When Ca₄Ag₂AuBi (R3̄m) is calculated with GGA-PBEsol (remark: doubtful: the cell and its end members may not have kept one structure), the energy of mixing from Ca4Ag3Bi and Ca4Au3Bi in the R-3m structure is -5.816 meV/atom.